| formula | case | functional | remark | reaction energy of passivation with F2 as the atomic reservoir, EF at midgap of amorphous InGaZnO4 (negative if exothermic) [eV] | DFT reaction energy of HF passivation with 1/2 H2 by-product, EF at mid-gap in amorphous InGaZnO4 (negative values exothermic) [eV] |
|---|---|---|---|---|---|
| O vacancy with added F near the amorphous Al2O3/amorphous InGaZnO4 interface | in the amorphous InGaZnO4, 2.4 Å away from interface 1 | HSE06 | one site in one model; a nearby site is lower; a lower state of another sort isn't counted; a lower structure may be missing; not checked against measurements | -3.53 | -0.63 |
| an O vacancy with added F near the interface of amorphous SiO2 on amorphous InGaZnO4 (model 2) | 5.7 Å into the amorphous SiO2 from interface 2 | HISS | one site in one model; not checked against measurements | -4.81 | -1.77 |